HSE06 predicts that Si vacancy in BaSi(PO4)2 (space group C2/m) (remark: further charges may be stable) has a charge-state transition level (-/2-) referenced to the VBM of 1.57 eV, a charge-state transition level (-/2-) under the CBM of 5.83 eV, a charge-state transition level (2-/3-) referenced to the VBM of 2.88 eV, a charge-state transition level (2-/3-) under the CBM of 4.51 eV, a charge-state transition level (3-/4-) referenced to the VBM of 3.37 eV and a charge-state transition level (3-/4-) under the CBM of 4.03 eV.